Simulation summary

| formula | system | functional | remark | adsorption energy (negative if bound) [eV] |
|---|---|---|---|---|
| SiCl<sub>4</sub> on unpassivated amorphous HfO<sub>2</sub> | non-dissociative adsorption, θ = 0.84 nm⁻² | rev-vdW-DF2//r²SCAN+rVV10 | not checked against measurements; one small patch, and a learned potential made the glass; at best metastable, as a reacted form is lower in r2SCAN+rVV10 | -1.26 |
| BCl3 adsorbed on Ge(100)-(2×1), with one H on each dimer atom | coverage 0.78 per nm², intact | RPBE-D3//r²SCAN+rVV10 | not checked against measurements | -0.32 |